According to r2SCAN meta-GGA, PrRu2Si2 (I4/mmm) has an exothermicity of the reaction with Mg(s) of 0.00 eV per Mg atom and a first-step mass gain due to Mg uptake of 0.0 %. At the r2SCAN meta-GGA level, Eu$_3$InO (Pm-3m) shows an exothermicity of the reaction with Mg(s) of 0.07 eV per Mg atom and a first-step mass gain due to Mg uptake of 24.9 %. According to r2SCAN meta-GGA, LaNi$_2$Al$_5$ (Immm) has an exothermicity of the reaction with Mg(s) of 0.00 eV per Mg atom and a first-step mass gain due to Mg uptake of 0.0 %.